First-principles data

r2SCAN+rVV10 predicts that an isolated slab with 4 metal-atom layers built from bulk ferroelectric Pca21 Hf₀.₅Zr₀.₅O₂ in the (110) orientation (polarization along the c axis, alternating Hf/Zr layers, bare surfaces) (remark: not checked against measurements; it may have no barrier to the lower form; only metastable) has a surface energy (mean of both faces) of 1.88 J/m2, an energy with respect to the bulk monoclinic (P21/c) phase of 1118.0 meV per cation, an E − E_min (E_min: lowest energy found for this film) of 25 meV per cation and an unsigned vacuum potential jump ΔV_vac between opposite faces of 0.00 eV.
LDA on r2SCAN+rVV10 geometries gives a free-standing (111) film of 5 cation layers cut from monoclinic (P21/c) ZrO2 (with 3 HCl taken up on each face per 49 Å² cell) (remark: not checked against measurements) a surface energy (mean of both faces, relative to the crystal and free HCl at 0 K) of -0.20 J/m2 and an excess energy over the bulk monoclinic (P21/c) polymorph and free HCl molecules at 0 K of -61.4 meV per cation.
LDA on r2SCAN+rVV10 geometries predicts that an isolated HfO₂(100) slab of 8 cation layers cleaved from the bulk polar orthorhombic Pmn21 phase (H₂O adsorbed on both surfaces at 3 per 39 Å² each, indexed to lattice parameters 3.4, 5.1 and 3.8 Å) (remark: the same calculation in r2SCAN+rVV10 missed its lab check) has a surface energy (mean of both faces, relative to the crystal and free H2O at 0 K) of -0.37 J/m2 and a ΔE_ads per H₂O vs. the bare slab (exothermic if negative) of -1.967 eV.